DFT results

We ran r2SCAN on tetragonal Zn₂Ni₉Mo in P4/mmm and found that its distance between the nearest nickel and zinc atoms is 2.48 Å, its shortest Ni–Ni distance is 2.50 Å and its distance between the nearest molybdenum and nickel atoms is 2.51 Å.

We ran r2SCAN on hexagonal InCoZr in P6̄2m and found that its distance between the nearest cobalt and indium atoms is 2.60 Å and its distance between the nearest zirconium and cobalt atoms is 2.82 Å.

When C6H7CdI2NO in P-1 is calculated with r2SCAN+rVV10, the distance between the nearest hydrogen and carbon atoms is 1.08 Å, the distance between the nearest nitrogen and oxygen atoms is 1.33 Å, the shortest C–C distance is 1.37 Å, the distance between the nearest cadmium and oxygen atoms is 2.28 Å and the distance between the nearest cadmium and iodine atoms is 2.74 Å.

When YCo2B2 in P-1 is calculated with r2SCAN, the shortest B–B distance is 1.73 Å, the distance between the nearest cobalt and boron atoms is 1.91 Å and the distance between the nearest yttrium and boron atoms is 2.73 Å.

When orthorhombic Cu₄EuBa₂LiO₈ in Amm2 is calculated with r2SCAN, the distance between the nearest copper and oxygen atoms is 1.82 Å, the distance between the nearest lithium and oxygen atoms is 1.90 Å, the distance between the nearest europium and oxygen atoms is 2.39 Å and the distance between the nearest barium and oxygen atoms is 2.72 Å.

We ran r2SCAN+rVV10 on tetragonal SnRb₂Br₂Cl₄ in I4/mmm and found that its distance between the nearest tin and chlorine atoms is 2.45 Å, its distance between the nearest tin and bromine atoms is 2.60 Å and its distance between the nearest rubidium and bromine atoms is 3.61 Å.

When WPt12Ga3 in P4/mmm is calculated with r2SCAN, the distance between the nearest platinum and gallium atoms is 2.67 Å, the shortest Pt–Pt distance is 2.74 Å and the distance between the nearest tungsten and platinum atoms is 2.74 Å.

When orthorhombic ordered YGe₀.₇₅Si₀.₂₅ in Pmm2 is calculated with r2SCAN, the distance between the nearest germanium and silicon atoms is 2.60 Å, the shortest Ge–Ge distance is 2.66 Å and the distance between the nearest yttrium and germanium atoms is 2.96 Å.